Calculated properties

Crystal; Space group; Method; Remark; Enthalpy of mixing ΔH_mix from the R-3m end members LiAlO2 and LiGaO2 [meV/atom]
Al2GaLi3O6; C2/m; r²SCAN; doubtful: it includes the strain energy of another functional's geometry; 8.527